Q: What does optB88-vdW//rev-vdW-DF2 give for CH2CHC(ads) → CHCHC(ads) + H(ads) on Si-terminated Mo3Si(110) (remark: the same calculation in rev-vdW-DF2 missed its lab check)?
A: The intrinsic activation energy of the surface step, from the adsorbed reactant is 0.86 eV.